DFT results

PBEsol ΔSCF on r2SCAN+rVV10 geometries gives a surface Zn atom (bonded to 3 O, and to Cl of the adsorbate; level with the adsorbate-free surface's top heavy atom) beside reacted SiMe3Cl (split into C3H9Si (on O) and Cl (on Zn)) on bare wurtzite ZnO(10-10) (coverage 0.75 per nm²) (remark: its lab check passed, but had no case like this; its calibration, in a metal, may not carry over; other products may be lower) a core-level Zn 2p3/2 binding energy (from the vacuum level of the adsorbate-free surface, calibrated to one measured line) of 1026.32 eV.